{"formula": "C", "sg": "#227", "case": "Ti on a lattice site (Ti_C), charge +1, spin 1/2, about C1 symmetry, nucleus: C with 4 C at 1.52 to 1.55 Å, 3.91 Å from the atom with the most spin", "xc": "DFT-HSE06", "smallest-magnitude principal component of the carbon-13 HFC tensor [MHz]": 2.23, "A(¹³C) principal value (second largest in magnitude) [MHz]": 2.36, "largest-magnitude principal value of the ¹³C hyperfine tensor [MHz]": 11.2, "core polarisation term of the ¹³C isotropic HFCC [MHz]": -2.87}
{"formula": "4H-SiC", "case": "S–N complex (S_C–N_C), 4H polytype, charge 0, spin 1/2, on the hexagonal site of C and the quasi-cubic site of C, about Cs symmetry, nucleus: C with 4 Si at 1.89 to 1.90 Å, 3.56 Å from the atom with the most spin", "xc": "DFT-HSE06", "remark": "probably depends on the cell's size", "smallest-magnitude principal component of the carbon-13 HFC tensor [MHz]": 29.9, "A(¹³C) principal value (second largest in magnitude) [MHz]": 29.9, "largest-magnitude principal value of the ¹³C hyperfine tensor [MHz]": 30.3, "core polarisation term of the ¹³C isotropic HFCC [MHz]": 0.91}